According to r2SCAN meta-GGA, cubic LaYIrZn (space group F-43m) has an ε″ (interband, 3 eV) of 12 and an ε″ (interband, 5 eV) of 9.5.
According to r2SCAN meta-GGA, epsilon′-Mg54Ag17 has an ε″ (interband, 3 eV) of 4.7 and an ε″ (interband, 5 eV) of 1.0.
According to r2SCAN meta-GGA, alpha-NdIr2Si2 has an ε″ (interband, 0.5 eV) of 25, an ε″ (interband, 0.75 eV) of 26, an ε″ (interband, 1 eV) of 27, an ε″ (interband, 1.25 eV) of 23, an ε″ (interband, 1.5 eV) of 16 and an ε″ (interband, 2 eV) of 15.
At the r2SCAN meta-GGA level, rhombohedral SrY2Ag2Al7 (space group R-3m) shows an ε″ (interband, 0.5 eV) of 43, an ε″ (interband, 0.75 eV) of 34, an ε″ (interband, 1 eV) of 26, an ε″ (interband, 1.25 eV) of 27, an ε″ (interband, 1.5 eV) of 26 and an ε″ (interband, 2 eV) of 26.
According to r2SCAN+rVV10, tetragonal RbBaAg2Te4 (space group I4mm) has an ε″ (interband, 3 eV) of 2.8 and an ε″ (interband, 5 eV) of 8.0.
According to r2SCAN meta-GGA, trigonal AgZnAl (space group P3m1) has an ε″ (interband, 3 eV) of 9.3 and an ε″ (interband, 5 eV) of 2.1.
According to r2SCAN meta-GGA, Ba3Pt3Zn (space group Cmcm) has an ε″ (interband, 3 eV) of 9.6 and an ε″ (interband, 5 eV) of 5.8.
According to r2SCAN meta-GGA, tetragonal BaPdCuGe2 (space group I-4m2) has an ε″ (interband, 0.5 eV) of 22, an ε″ (interband, 0.75 eV) of 15, an ε″ (interband, 1 eV) of 15, an ε″ (interband, 1.25 eV) of 11, an ε″ (interband, 1.5 eV) of 12 and an ε″ (interband, 2 eV) of 14.
According to r2SCAN meta-GGA, monoclinic Y4RuAu (space group C2/c) has an ε″ (interband, 0.5 eV) of 69, an ε″ (interband, 0.75 eV) of 47, an ε″ (interband, 1 eV) of 31, an ε″ (interband, 1.25 eV) of 25, an ε″ (interband, 1.5 eV) of 21 and an ε″ (interband, 2 eV) of 14.
At the r2SCAN meta-GGA level, tetragonal Mg2Rh5CuSi2 (space group P4/mbm) shows an ε″ (interband, 0.5 eV) of 83, an ε″ (interband, 0.75 eV) of 51, an ε″ (interband, 1 eV) of 26, an ε″ (interband, 1.25 eV) of 23, an ε″ (interband, 1.5 eV) of 22 and an ε″ (interband, 2 eV) of 15.
According to r2SCAN meta-GGA, tetragonal SrCu4BiP2 (space group P4/mmm) has an ε″ (interband, 3 eV) of 9.5 and an ε″ (interband, 5 eV) of 7.4.
According to r2SCAN meta-GGA, orthorhombic Ti5Ta5Si6 (space group Amm2) has an ε″ (interband, 0.5 eV) of 76, an ε″ (interband, 0.75 eV) of 43, an ε″ (interband, 1 eV) of 31, an ε″ (interband, 1.25 eV) of 25, an ε″ (interband, 1.5 eV) of 23 and an ε″ (interband, 2 eV) of 25.